| compound | symmetry | case | theory | ⁶⁹Ga quadrupolar coupling constant CQ [MHz] | net spin within the atom's Voronoi cell [electrons] |
|---|---|---|---|---|---|
| wurtzite gallium nitride | No. 186 | boron at the gallium position next to cadmium at the gallium position, charge 0, spin 1/2, about C1 symmetry, nucleus: Ga with 4 N at 1.93 to 2.00 Å, 4.39 Å from the atom with the most spin | DD-PBE0 on HSE06 geometries | 10.9 | 0.010 |